First-principles data

Task: estimate the HSE06 hybrid DFT result for dolomite-type SrSn(BO3)2.
Answer: calculated E_g 5.77 eV

Task: estimate the r2SCAN meta-GGA result for Yb6Cu22Zn [Immm].
Answer: calculated E_g 0.00 eV